| Compound | Symmetry | Case | Method | Remark | Ionization potential [eV] | lab value |
|---|---|---|---|---|---|---|
| AlZnSbTe(11-20) surface | R3m | 4.3 Å thick layer | HSE | - | 5.72 | - |
| HgNa2F4(0 0 1) surface | C2/m | 15.3 Å thick layer | HSEsol | - | 7.84 | - |
| CdTlSbCl6(11-20) surface | P312 | 6.8 Å thick layer | HSEsol | - | 7.80 | - |
| PdNa2H4(1 0 0) surface | I4/mmm | 13.1 Å thick layer | mTASK | - | 5.67 | - |
| double perovskite NiMnIn2O6(0 1 0) surface | - | 10.6 Å thick layer | r²SCAN | - | 6.15 | - |
| ZrHfSSe3 | Cm | 2D form, 2-layer slab | rVV10 | - | 5.84 | - |
| Rh2O3(II)-type Ga2O3(1 0 0) surface | - | 14.7 Å thick layer | r2SCAN+D3(BJ) | doubtful: the cell isn't fully relaxed | 6.82 | - |
| ordered MgS0.5Se0.5(0 1 0) surface | Pmmn | 21.3 Å thick layer | LDA | - | 5.04 | - |
| ZrS2Br2 | P-1 | sheet, 1 layer | HSE06+D3(BJ) | - | 6.83 | - |
| IrAsTe(1 0 0) surface | P2_1/c | 12.4 Å thick layer | r²SCAN | - | 4.93 | - |
| SnSSe | P2/m | sheet, 1 layer | HSE06+D3 | - | 6.76 | - |
| CrPO5 | P4/n | 2D form, 1L nanosheet | HISS | - | 9.90 | - |
| BiSeI | P2_1/m | 2D form, 3-layer slab | PBEsol+D3(BJ) | - | 6.00 | BiSeI (Pnma): ionisation energy 6.3 eV (approximate; BiOI contamination observed on sample surface) |
| Al3Fe(0 0 1) surface | P4_2/mnm | 15.7 Å thick layer | r²SCAN | - | 3.99 | - |
| TiVO3 | P21/m | (010) surface, 10.1 Å film | r²SCAN | doubtful | 3.78 | - |
| Hg2Zn3S4Se | Cm | (010) surface, 3.9 Å film | r2SCAN+D4 | - | 6.07 | - |
| ZnHgSSe(0 1 0) surface | Pm | 10.1 Å thick layer | vdW-DF2 | - | 5.93 | - |
| ZnAg2GeS4(0 1 0) surface | Pmn2_1 | 13.9 Å thick layer | HSE03 | - | 5.81 | - |
| Bi2NiF8 | - | neutral V_Bi center in a sheet, cell size N_atoms = 33 | HSE | doubtful: the cell isn't fully relaxed | 9.36 | - |
| GaAgMg2S4(1 0 0) surface | I-42m | 14.2 Å thick layer | r²SCAN | - | 6.51 | - |
| Rb2N3I(1 0 0) surface | P4/mbm | 6.2 Å thick layer | MS1 | - | 5.28 | - |
| RbK2P | Fm-3m | (110) surface, 14.0 Å film | r2SCAN+SOC | - | 2.49 | - |
| Zr4SnSe10 | C2/m | sheet, 2 layers | optB88-vdW | - | 6.03 | - |
| Cd5S3SeTe | Imm2 | (010) surface, 8.5 Å film | LDA | - | 5.49 | - |
| Ga2AlLi3O6(0 1 0) surface | Cm | 13.8 Å thick layer | GGA-PBEsol | - | 5.96 | - |
| VRbBr3 | - | thin film exposing the (10-10) face, ≈13 Å thick, Rb → K substitution at the outermost Rb sites | GGA-PBEsol | - | 2.81 | - |
| InAuTe2(1 0 0) surface | P2_1 | 20.5 Å thick layer | HSE | - | 5.45 | - |
| ordered Ba0.8Ca0.2Te | - | thin film exposing the (11-20) face, roughly 10 Å in thickness, a {110} face of the cubic parent, outermost barium substituted with strontium | GGA-PBEsol | - | 4.37 | - |
| wolframite-type NbScO4(1 1 0) surface | P2/c | 3.7 Å thick layer | r²SCAN | - | 7.30 | - |
| Ge4S2SeTe(11-20) surface | R3m | 9.8 Å thick layer | HSEsol | - | 5.21 | - |
| AuCuCs2Br6(1 0 0) surface | I4/mmm | 7.5 Å thick layer | HISS+SOC | - | 7.12 | - |
| AgLi2NaI4(1 0 0) surface | I-42m | 16.5 Å thick layer | r²SCAN | - | 6.22 | - |